DFT results

crystal	space group	case	method	remark	result
ZnSiCS	R3m, rhombohedral	two-dimensional structure, number of layers: 3	PBE+D4	-	N(E) within ~0.2 eV of E_F 0.225 states/eV per atom
Zn2CuIrLu4	R-3m, rhombohedral	(10-10) face, 5.5 Å thick layer	DFT (PBEsol)	doubtful	N(E) within ~0.2 eV of E_F 0.773 states/eV per atom
TiHfSi2	P2_1/m, monoclinic	(010) face, 5.5 Å thick layer	DFT (PBE)	-	N(E) within ~0.2 eV of E_F 0.502 states/eV per atom
MoAl5	P6322	(10-10) surface, 12.8 Å film	DFT (PBEsol)	-	N(E) within ~0.2 eV of E_F 0.357 states/eV per atom
Ti2SiGe	C2/m	(100) surface, 4.3 Å film	DFT-LDA	-	N(E) within ~0.2 eV of E_F 0.580 states/eV per atom
Hf3Sc	P6_3/mmc, hexagonal	(0001) face, 10.1 Å thick layer	DFT (PBE)	-	N(E) within ~0.2 eV of E_F 1.334 states/eV per atom
AgAl3	-	(100) film, about 10 Å thick ({111} on the underlying cubic axes), with Mg for the outermost Al	DFT (PBE)	doubtful	N(E) within ~0.2 eV of E_F 0.336 states/eV per atom
α-Ti	P63/mmc	(11-20) surface, 5.8 Å film	DFT-LDA	doubtful	N(E) within ~0.2 eV of E_F 1.259 states/eV per atom
CaGa2	-	(10-10) film, about 8 Å thick, with Al for the outermost Ga	DFT (PBEsol)	doubtful	N(E) within ~0.2 eV of E_F 0.697 states/eV per atom
MoTiS4	Cm, monoclinic	two-dimensional structure, number of layers: 2	r²SCAN+rVV10	-	N(E) within ~0.2 eV of E_F 0.492 states/eV per atom
L12 Cu3Au	Pm-3m, cubic	-	DFT-LDA	-	N(E) within ~0.2 eV of E_F 0.265 states/eV per atom
InRuZrMg	P4mm, tetragonal	-	MS2	-	N(E) within ~0.2 eV of E_F 0.498 states/eV per atom; average v_F 4.338 10⁵ m/s